{"formula": "orthorhombic (Pca2_1) Hf0.5Zr0.5O2(001) ferroelectric capacitor with O-terminated IrO2(100) electrodes at zero bias", "case": "8 cation planes thick, ordered alloy, rutile IrO2 strained to fit the film, abrupt single-domain model, polarization counted from cubic fluorite, with 1/2 O added for each outermost cation at its top interface, polarized toward the top interface, reached by spontaneous reversal from the opposite polarity, at the interface that the polarization points away from", "xc": "r²SCAN+rVV10", "remark": "not checked against measurements; the film reconstructed here", "distance from the film's outermost cations to the electrode's first plane [Å]": 1.77, "buckling of the electrode's first plane [Å]": 0.42, "Bader charge of the nearer half of the electrode [e/nm²]": -0.48, "mean Bader charge of the film's outermost O [e]": -1.07, "greatest height of the film's O beyond its outermost cations [Å]": 1.54}
{"formula": "wurtzite AlN", "sg": "P63mc", "case": "Si on Al's site next to a vacancy of Al, charge +1, spin 3/2, about C1 symmetry, nucleus: Al with 4 N at 1.86 to 1.92 Å, 4.6 Å from the atom with the most spin", "xc": "PBEsol on HSE06 geometries", "remark": "the ground state is unsure", "quadrupole coupling eQVzz/h of ²⁷Al [MHz]": -4.82, "net spin on the atom (in its Voronoi cell) [electrons]": 0.000}